α-cristobalite SiO2(101) with a single-silanol density of 4.9 nm⁻², band of the twist of CH2 bonded to C and N (one mode per cell) at the reacting site before the step O-Hf(NEtMe)(OH)2* + H2O → O-Hf(OH)3* + HNEtMe (earlier: Hf(NEtMe)4 binds at O-H and loses NEtMe as HNEtMe, then H2O replaces the grafted group's NEtMe with OH, releasing HNEtMe (twice)), simulation cell of 1.6 nm² | PBEsol (remark: not checked against measurements; rough, from few k-points) | integrated IR absorption intensity per cell, summed over both in-plane polarisations: 7.7 km/mol